Calculated properties

rev-vdW-DF2 run on BaZrO₂ (R3m, #160), -3% [0001] uniaxial strain (remark: doubtful) finished: N(E) within ~0.2 eV of E_F = 0.365 states/eV per atom
PBEsol run on ZrTiSi₂ (Pmn2₁, #31) finished: mean atomic volume = 15.9 Å^3/atom